Simulation summary

* the gas-phase addition OsO4 + CH3OH → OsO3(CH3O)(OH): r²SCAN-D4//ωB97X-D3(BJ) (remark: not checked against measurements) activation enthalpy ΔH‡ at 298 K for the singlet pathway from isolated reactants 77.1 kJ/mol
* β-Si3N4(10-10) (NH2: 4.5 nm⁻², NH: 4.5 nm⁻²), etch step (*N)3SiF + HF(g) → (*N)2SiF2 + *NH (HF breaking the Si-N back bond), in-plane cell area of 1.32 nm²: r²SCAN+rVV10 vibrational zero-point correction to ΔE‡ with respect to the pre-reaction adsorption complex -0.04 eV, zero-point vibrational energy (ZPVE) contribution to the transition state energy relative to isolated reactants 0.01 eV, ZPE correction to the reactant adsorption energy 0.06 eV, vibrational zero-point correction to the product energy with respect to the infinitely separated reactants 0.12 eV
* the reaction Si3H8* → SiH3SiHSiH3* + H* on Si-terminated NbSi2(10-12) precovered with 5.2 I per nm², 1.53 nm² cell: harmonic transition-state theory on r²SCAN+rVV10//rev-vdW-DF2 (remark: the same calculation in rev-vdW-DF2 missed its lab check on clean surfaces' barriers; an adsorbed state may be short-lived; the layer rearranges into a higher form than its reference, and a lower one may exist) lg(k_fwd/s⁻¹) at 200 °C 7.6, lg(k_fwd/s⁻¹) at 300 °C 8.2, lg(k_fwd/s⁻¹) at 400 °C 8.7
* MgZnO2:Cl (space group Pmc2₁) with Cl substituting 6.25% of O, [Cl_O] = 2.6×10²¹ cm⁻³, ordered alloy, periodic array of neutral dopants, site beside 2 Mg and 2 Zn, at the undoped r2SCAN lattice, site symmetry m, no spin-orbit coupling: LAK on r²SCAN geometries (remark: the same calculation in HSE06 missed its lab check; another form is close in energy, and other methods may prefer it) calculated E_g(doped) − E_g(undoped), taken between host-like band edges 0.184 eV